At the DFT (PBEsol) level, the (110) surface plane of ordered Sn0.25Ge0.75 in Pmm2, No. 25 (H-terminated 7.1 Å slab) shows a calculated E_gap of 1.45 eV.